Calculated properties

the reaction Zr(CH3)* → Zr* + CH3* on Si-terminated ZrSi2(021) (axes c < a < b) by RPBE//rev-vdW-DF2 (remark: this method puts whole depositions too far uphill) -> surface reaction energy ΔE, each adsorbate in its own cell -0.23 eV
NbPd2 (space group Immm), axes a < b < c by PBEsol + Boltzmann transport with electron-phonon scattering (remark: the same calculation in r2SCAN missed its lab check) -> phonon-limited electrical resistivity along a at 295 K 8.50 μΩ·cm, b-axis phonon-limited resistivity at 295 K 9.46 μΩ·cm, electrical resistivity due to phonon scattering at 295 K, current along c 19.3 μΩ·cm, phonon-limited electrical resistivity at 295 K from the direction-averaged conductivity 10.9 μΩ·cm, phonon-limited electron mean free path at 295 K, calculated as ρλ divided by the phonon-limited resistivity 7.71 nm
B in place of one Ti atom 4.2 Å below the TiN(100) surface, B shifts off the site during geometry optimization by RPBE on rescaled rev-vdW-DF2 geometries (remark: the same calculation in rev-vdW-DF2 missed its lab check on pure metals; run without spin, though it may be magnetic) -> B-on-Ti defect formation energy E_f (chemical potentials: gas-phase BH3 − 3/2 H2 for B, elemental solid for Ti) 2.99 eV
the aqueous equilibrium [Ba(H2O)9]²⁺ + C6H5O7³⁻ ⇌ [Ba(C6H5O7)(H2O)5]⁻ + 4 H2O, ligand, in any protonation state: citrate by r2SCAN-D4/SMD//B3LYP-D4 with no outer waters (remark: the same calculation in ωB97M-V/SMD missed its lab check; the method's mean absolute error on like measurements is 8.8 log units) -> log10 of the stability constant at 25 °C 11.2
formation of the ion–neutral complex SnH2⁺ from SnH3 by electron impact in the gas phase (other products: H + 2e⁻) by r2SCAN-D4//ωB97X-D3(BJ) (remark: not checked against measurements) -> thermochemical threshold Eth(0 K) 9.97 eV
zinc- and tantalum-codoped wurtzite AlN, with 8.33% and 4.17% of cation sites occupied, respectively, 0 GPa, Al42Zn4Ta2N48 quasirandom supercell, single configuration, one polar domain by PBEsol (remark: not checked against measurements) -> elastic stiffness C11 350 GPa, elastic stiffness C12 135 GPa, elastic stiffness C13 112 GPa, elastic stiffness C33 319 GPa, elastic stiffness C44 101 GPa
3C polytype of SiC (F-43m) with nitrogen substituting for 3.12% of the silicon at a dopant density of 1.5×10²¹ cm⁻³, ordered neutral dopants, r2SCAN lattice parameters of the pristine host, site symmetry 3m, spin-orbit coupling neglected by LAK on r2SCAN geometries (remark: not checked against measurements; the valence band edge is ill-defined) -> minority-spin VB edge shift (doped − undoped), lowest split level -0.607 eV, spectral weight of the lowest sublevel of the split VB edge for minority spin 11 %, shift due to doping of the second-lowest minority-spin level arising from the splitting of the valence band maximum (VBM) -0.006 eV, spectral weight of the second-lowest minority-spin level derived from the valence-band edge 64 %, shift on doping of the third-lowest level into which the valence band edge splits (minority spin) 0.621 eV, spectral weight of the third-lowest level into which the valence band edge splits (minority spin) 20 %
gas-phase reaction Al(N(CH3)2)(CH3)2 → AlH(CH3)2 + CH3NCH2 by transition-state theory on CCSD(T)//PBE0-D3(BJ) with Lindemann falloff (remark: the same calculation in ωB97M-V missed its lab check on main-group rates; the saddle lies below the separated products) -> log10(k_uni/s⁻¹) at 300 °C, 100 Pa N2 buffer gas -2.0
a-Al2O3/a-InGa3Zn2O8 interface with a nearby oxygen vacancy, 5.2 Å deep in the a-Al2O3 layer measured from interface 1, bonded to 4 Al by HISS (remark: one site in one model; one charge is only metastable; the same calculation in HSE06 missed its lab check) -> Fermi level above the amorphous InGa3Zn2O8 VBM at which charge states +1 and 0 have equal formation energy 4.34 eV
monoclinic InGaZnO4 (space group P2/m), phosphorus replacing oxygen, Ga and Zn ordered in rows, charge 0, spin 1/2, on the O site with 2 Ga and 2 Zn at a mean 2.03 Å, about Cs symmetry, nucleus: O with 1 Zn at 1.97 Å and 3 In at 2.15 to 2.17 Å, 3.03 Å from the atom with the most spin by HSE06 (remark: this charge is never the stable one) -> smallest-magnitude principal value of the ¹⁷O hyperfine tensor -22.2 MHz, ¹⁷O HFC principal value Aii (second largest in magnitude) -22.4 MHz, ¹⁷O principal hyperfine coupling constant (largest in magnitude) -43.3 MHz, A_iso^core(¹⁷O) 5.53 MHz
cubic Si (space group Fd-3m), Ta interstitial at the Lomer dislocation, Burgers vector 1/2⟨110⟩, line along ⟨110⟩, glide plane (001), core structure: 5/7 ring, one defect per 15.4 Å of line by HSE06 on r2SCAN geometries (remark: not checked against measurements; the crystal between the cell's cores is strongly sheared) -> charge transition level ε(0/-1) in the bulk, relative to the VBM 0.98 eV
S adatom defect in free-standing monolayer MoSe2 (2H phase) by dielectric-dependent range-separated hybrid r2SCAN (remark: the defect holds the carrier little better than the perfect sheet does; such values missed their lab check) -> (0/−) defect level above the top of the valence band 2.45 eV, (0/−) defect level below the bottom of the conduction band -0.02 eV, Fermi-level position of the 0/-1 charge-state transition, with the vacuum level as zero -3.53 eV
free pair of neutral gold and lead atoms, lowest-lying state found, classical elastic scattering, repulsive part of the interaction, vs. relative kinetic energy by scalar-relativistic CCSD(T) (remark: not checked against measurements) -> transport cross section at 100 eV 6.23 Å², transport cross section at 300 eV 4.17 Å²
the gas-phase dissociative ionization e⁻ + Ni(CO)2(SMe2) → Ni(CO)2 + Me2S⁺ + 2 e⁻ by ωB97M-V//ωB97X-D3(BJ) (remark: not checked against measurements) -> thermochemical threshold Eth(0 K) 9.63 eV
the reaction Ni(CO)4* → Ni(CO)3* + CO* on Ni/Si-terminated NiSi(111) precovered with 2.6 Si per nm², 1.16 nm² cell by rev-vdW-DF2 (remark: this method missed its lab check on clean surfaces' barriers; only an estimate, as no saddle converged; it binds differently on the clean surface; the clean surface's value is doubtful) -> ΔΔE_TS (covered − clean, each vs. gas phase) 1.24 eV
monoclinic HfO2 (space group P21/c), baddeleyite phase, a < b < c, β = 100°, uniaxial compression along [010], all other stress components relaxed by PBEsol -> true stress in compression at 0.8% strain 2.12 GPa, true stress in compression at 2% strain 4.99 GPa, true stress in compression at 4% strain 9.71 GPa, true stress in compression at 6% strain 15.0 GPa, true stress in compression at 8% strain 21.0 GPa